compound; space group; case; functional; remark; density of states N(E) averaged over approximately E_F ± 0.4 eV [states/eV per atom]
Cr₉Ta₄; R3̄m; -; HSE06 hybrid DFT; -; 0.533
Zr6BI12; R-3; -; DFT (PBEsol); -; 0.167
HfWTi2C4; R-3m; N substituting for C (next to 3 Hf and 3 Ti), 1 in 16; r2SCAN meta-GGA; doubtful: the cells may differ in a second way, such as a distortion that only some of them made, so their differences needn't come from the stated change; 0.222
SnYMg₁₄; P6̄m2; neutral missing magnesium atom (VMg) (next to 12 Mg), 32-atom supercell; optB88-vdW; -; 0.552